DFT results

[LDA] Hg3SeTe2 in P3m1, As_Se center, 1 in 4: ΔE_sub = 0.85 eV
[PBEsol] Ba2TiRuO6 in Fm-3m, Ta substituting for Ti, 1 in 4: ΔE_sub = -0.06 eV